{"formula": "Sc2IrCuIn4", "sg": "Amm2", "xc": "DFT-r2SCAN", "colour CIELAB (L*)": 75, "colour CIELAB (a*)": 2, "colour CIELAB (b*)": 0.00, "colour CIELAB (C*)": 2}
{"formula": "RuAl2", "sg": "No. 139", "xc": "DFT-r2SCAN", "colour CIELAB (L*)": 73, "colour CIELAB (a*)": 1, "colour CIELAB (b*)": -6, "colour CIELAB (C*)": 6}
{"formula": "Nb5PdPt4", "sg": "P4/mmm", "xc": "DFT-r2SCAN", "colour CIELAB (L*)": 83, "colour CIELAB (a*)": 0.00, "colour CIELAB (b*)": 7, "colour CIELAB (C*)": 7}
{"formula": "V4SnGeN2", "sg": "No. 187", "xc": "DFT-r2SCAN", "colour CIELAB (L*)": 75, "colour CIELAB (a*)": 0.00, "colour CIELAB (b*)": 4, "colour CIELAB (C*)": 4}
{"formula": "Ba2Pd4Zn3In", "sg": "P-4m2", "xc": "DFT-r2SCAN", "colour CIELAB (L*)": 82, "colour CIELAB (a*)": -2, "colour CIELAB (b*)": 11, "colour CIELAB (C*)": 11}
{"formula": "Y2Ni4GaSn3", "sg": "No. 115", "xc": "DFT-r2SCAN", "colour CIELAB (L*)": 73, "colour CIELAB (a*)": 3, "colour CIELAB (b*)": 6, "colour CIELAB (C*)": 7}
{"formula": "Ca2MgPt2Ga3", "sg": "Cm", "xc": "DFT-r2SCAN", "colour CIELAB (L*)": 76, "colour CIELAB (a*)": 5, "colour CIELAB (b*)": 1, "colour CIELAB (C*)": 5}
{"formula": "Ru5Ir", "sg": "No. 8", "xc": "DFT-r2SCAN", "colour CIELAB (L*)": 87, "colour CIELAB (a*)": -2, "colour CIELAB (b*)": -2, "colour CIELAB (C*)": 3}
{"formula": "BaCu2Zn", "sg": "Pmmn", "xc": "DFT-r2SCAN", "colour CIELAB (L*)": 84, "colour CIELAB (a*)": -3, "colour CIELAB (b*)": 8, "colour CIELAB (C*)": 9}
{"formula": "SrAuGa", "sg": "No. 187", "xc": "DFT-r2SCAN", "colour CIELAB (L*)": 82, "colour CIELAB (a*)": 5, "colour CIELAB (b*)": 3, "colour CIELAB (C*)": 6}
{"formula": "BaSrAs6", "sg": "No. 8", "xc": "r²SCAN+rVV10", "colour CIELAB (L*)": 69, "colour CIELAB (a*)": -2, "colour CIELAB (b*)": 0.00, "colour CIELAB (C*)": 2}
{"formula": "Ba2Mg4InSn3", "sg": "No. 115", "xc": "DFT-r2SCAN", "colour CIELAB (L*)": 75, "colour CIELAB (a*)": -4, "colour CIELAB (b*)": -6, "colour CIELAB (C*)": 7}
{"formula": "Ce2Sb", "sg": "I4/mmm", "xc": "r²SCAN+rVV10", "colour CIELAB (L*)": 71, "colour CIELAB (a*)": 0.00, "colour CIELAB (b*)": 2, "colour CIELAB (C*)": 2}
{"formula": "Ti5Ga", "sg": "No. 189", "xc": "DFT-r2SCAN", "colour CIELAB (L*)": 80, "colour CIELAB (a*)": 2, "colour CIELAB (b*)": 0.00, "colour CIELAB (C*)": 2}
{"formula": "LaPd2SbAs", "sg": "P4/nmm", "xc": "DFT-r2SCAN", "colour CIELAB (L*)": 74, "colour CIELAB (a*)": -2, "colour CIELAB (b*)": 2, "colour CIELAB (C*)": 3}
{"formula": "AgInGa11", "sg": "C2/m", "xc": "DFT-r2SCAN", "colour CIELAB (L*)": 94, "colour CIELAB (a*)": 0.00, "colour CIELAB (b*)": 0.00, "colour CIELAB (C*)": 0.00}
{"formula": "Nb4InC2Se", "sg": "No. 187", "xc": "DFT-r2SCAN", "colour CIELAB (L*)": 75, "colour CIELAB (a*)": 1, "colour CIELAB (b*)": -1, "colour CIELAB (C*)": 1}
{"formula": "La2SbN", "sg": "P4/nmm", "xc": "r²SCAN+rVV10", "colour CIELAB (L*)": 66, "colour CIELAB (a*)": -1, "colour CIELAB (b*)": 0.00, "colour CIELAB (C*)": 1}
{"formula": "Y5AgTe4", "sg": "I4/m", "xc": "r²SCAN+rVV10", "colour CIELAB (L*)": 64, "colour CIELAB (a*)": 8, "colour CIELAB (b*)": 11, "colour CIELAB (C*)": 14}
{"formula": "In3Te", "sg": "Pmmn", "xc": "r²SCAN+rVV10", "colour CIELAB (L*)": 87, "colour CIELAB (a*)": -1, "colour CIELAB (b*)": -1, "colour CIELAB (C*)": 2}
{"formula": "CuAgZn2", "sg": "No. 123", "xc": "DFT-r2SCAN", "colour CIELAB (L*)": 84, "colour CIELAB (a*)": 2, "colour CIELAB (b*)": 4, "colour CIELAB (C*)": 4}
{"formula": "TiNiGe", "sg": "Pnma", "xc": "DFT-r2SCAN", "colour CIELAB (L*)": 78, "colour CIELAB (a*)": -2, "colour CIELAB (b*)": 3, "colour CIELAB (C*)": 4}
{"formula": "ScHfRhZn", "sg": "P4mm", "xc": "DFT-r2SCAN", "colour CIELAB (L*)": 77, "colour CIELAB (a*)": 1, "colour CIELAB (b*)": 5, "colour CIELAB (C*)": 5}
{"formula": "Ca2CuZn3Ga4", "sg": "No. 115", "xc": "DFT-r2SCAN", "colour CIELAB (L*)": 80, "colour CIELAB (a*)": 8, "colour CIELAB (b*)": 5, "colour CIELAB (C*)": 10}